amorphous Ta2O5 surface bearing 4.7 OH groups per nm², reaction MoCl5 → MoCl4* + Cl* at a full inhibitor layer of acetic acid (bound by AcOH + OH* → C2H3O2* + H2O; 3.9 per nm²), less one molecule per cell,, 1.27 nm² cell, gas at 10 Pa by transition-state theory on r2SCAN+rVV10 (remark: not checked against measurements; one patch of a glass that a learned potential made; the slab has a lower form; with estimated vibrations) -> log10 of the attempt frequency for reaction from the adsorbed state in s⁻¹ at 400 °C 13.2, log10(k/s⁻¹) from the adsorbed state at 400 °C 5.7
magnesium-doped wurtzite ZnO (50% of cation sites), (0001) film at -2% biaxial strain, one quasi-random Zn24Mg24O48 cell by DFT-LDA (remark: not checked against measurements) -> k_t² 8.8 %